Q: What does HSE06 give for a Si dangling-bond center with three Si-O back bonds near the interface of nitrided SiO2 on (001)-oriented Si (within non-crystalline SiO2, 5.9 Å from interface no. 1) (remark: one site in one model; one charge is only metastable; this method missed its lab check)?
A: The (0/-1) charge transition level above the Si VBM is 1.85 eV.

Q: What does HSE06 give for Sn3GaZr5 (space group P63/mcm) (relaxed using the r2SCAN functional)?
A: The average Fermi velocity is 4.08 ×10⁵ m/s.

Task: estimate the HISS result for a hole-induced peroxide defect in amorphous In2O3 (self-trapped holes, net charge +2) (residing within a few Å of an O atom with states at the top of the valence band, original first shell: In at 2.05, 2.07 and 2.08 Å) (remark: a learned potential made the glass; not checked against measurements, and a related check on crystals missed; a single hole may be bound too weakly; one site in one model; includes a lasting rearrangement of the glass).
Answer: U_eff -0.75 eV

Task: estimate the ωB97M-V//ωB97X-D3(BJ) result for gaseous Cr(OH) (name: hydroxochromium).
Answer: 2S+1 (ground state) 6

Q: What does ωB97M(2)//PBE0-D3(BJ) give for the gas-phase reaction TaCl5(C2H4) → TaCl5 + C2H4 (remark: not checked against measurements)?
A: The bond dissociation enthalpy at 298 K is 29.6 kJ/mol.

Task: estimate the r2SCAN ΔSCF on r2SCAN+rVV10 geometries result for a surface Rh atom (bonded to 9 Rh, and to Cl of the adsorbate; level with the adsorbate-free surface's top heavy atom; one of 3 alike) beside reacted HCl (split into Cl (on Rh) and H (on Rh)) on adsorbate-free Rh(111) (adsorbate coverage of 1.01 per nm²) (remark: other products may be lower).
Answer: Rh 3d5/2 XPS peak position on a Fermi-referenced binding-energy scale calibrated with one measured line 306.88 eV, Rh 3d5/2 binding energy shift relative to the substrate peak -0.34 eV, initial-state contribution to the substrate-referenced rhodium 3d5/2 binding-energy shift -0.39 eV and relaxation contribution to the Rh 3d5/2 chemical shift with respect to the substrate peak 0.05 eV

Q: What does HSE06 on r2SCAN+rVV10 geometries give for a free-standing (110) film of 3 cation layers cut from monoclinic (P21/c) Hf0.5Zr0.5O2 (Hf and Zr in alternate planes, bare) (remark: this method missed its lab check; it may have no barrier to the lower form; only metastable; the k-mesh can miss a band edge)?
A: The ionisation energy from the bulk band edge (face with the higher vacuum level) is 6.64 eV and the ionization energy from the bulk VBM at the surface with the lower vacuum level is 6.58 eV.

Q: What does DD-PBE0 on r2SCAN+rVV10 geometries give for orthorhombic samarium aluminate (remark: 4f levels left out)?
A: The theoretical band gap Eg is 6.5 eV.

Task: estimate the r2SCAN-D4//ωB97X-D3(BJ) result for gaseous Mo(C2H4)(CO)2 (name: dicarbonyl(ethylene)molybdenum) (remark: not checked against measurements; a ground state's spin is unsure).
Answer: IE_ad 7.30 eV

Q: What does r2SCAN give for Al diffusion along the Σ17 (410)[001] symmetric tilt grain boundary in fcc Cu (remark: this method missed its lab check; may depend on the cell's width)?
A: The activation energy for migration of the Al–vacancy pair on Cu sites along [1-40] is 1.02 eV and the Al interstitial(cy) migration barrier along [1-40] is 1.32 eV.

Task: estimate the r2SCAN+rVV10 result for a pseudomorphic Cu film on TiN(111), with the next N layer fully replaced by O (remark: this method missed its lab check on wetting; an idealized termination).
Answer: formation energy per atom of monolayer 1 relative to the unstrained bulk metal (negative = wetting) 1.48 eV, formation energy per atom of monolayer 2 relative to the unstrained bulk metal 0.01 eV, formation energy per atom of monolayer 3 relative to the unstrained bulk metal 0.39 eV, first-monolayer wetting energy per unit area relative to the bulk metal (negative = wetting) 3.06 J m-2 and binding energy per atom of the first monolayer relative to free atoms (positive = bound) 2.66 eV

Task: estimate the r2SCAN result for the Σ59 (553)[1-10] symmetric tilt grain boundary in bcc W (remark: this method missed its lab check).
Answer: excess energy of the grain boundary per unit area 2.872 J m-2 and V_exc/A 0.30 Å

Q: What does r2SCAN ΔSCF on r2SCAN+rVV10 geometries give for a surface Si atom (bonded to 5 O; 2.0 Å below the adsorbate-free surface's top heavy atom) beside reacted SiPh(OMe)3 (split into C8H11O2Si (on O) and CH3O (on Si)) on dehydrated amorphous SiO2 with strained, exposed Si sites and 1.4 free OH/nm² (adsorbate coverage of 0.69 per nm²) (remark: its lab check passed, but had no case like this; one small patch, and a learned potential made the glass; the surface is metastable, as it has a lower form; other products may be lower)?
A: The binding energy Eb of the silicon 2p3/2 level with respect to the vacuum level of the surface without adsorbates (calibrated to one measured line) is 109.55 eV, the Si 2p3/2 binding energy shift relative to the substrate peak is 0.74 eV, the initial-state contribution to the substrate-referenced silicon 2p3/2 binding-energy shift is 0.96 eV and the relaxation contribution to the Si 2p3/2 chemical shift with respect to the substrate peak is -0.22 eV.

Q: What does RPBE//rev-vdW-DF2 give for NiCp2 adsorbed on Ni/Si-terminated NiSi(010) (axes b < a < c) (remark: the same calculation in rev-vdW-DF2 missed its lab check)?
A: The adsorption energy, with more negative values meaning stronger binding is -0.90 eV and the formation energy with Ni(s), CH4(g) and H2(g) as reference states is 13.05 eV.

Q: What does r2SCAN on r2SCAN+rVV10 geometries give for one CO molecule in hydrogenated amorphous silicon carbide (SiC:H) with 42% H (modelled as Si40C44H60) (at one cell's bottleneck, in a ring of 10 Si and 10 C atoms, centred 1.61 Å from the nearest atom of the undisturbed glass, closest contact C to H 1.85 Å) (remark: not checked against measurements; the glass is a bond-switching model; for the intact gas, which may also react with the glass)?
A: The activation energy of permeability (peak of the lowest-barrier path across the glass, gas-phase reference) is 2.00 eV and the migration barrier from the lowest-energy site to the highest saddle point on the most favorable path through the glass is 2.10 eV.

Task: estimate the r2SCAN result for an O atom (bonded to 2 In and 2 Ga; 3.93 Å from the defect) at an O vacancy (charge +2; the missing O was bonded to 2 Ga and 1 Zn; nearest metals Ga at 2.3 Å, Zn at 2.7 Å, Ga at 3.2 Å, Ga at 3.4 Å and Zn at 3.5 Å) in amorphous InGaZnO_x (In/Ga/Zn molar ratio 1/3/2) (remark: such values missed their lab check; a learned potential made the glass).
Answer: ¹⁷O QCC (C_Q) 2.90 MHz and quadrupolar asymmetry 0.57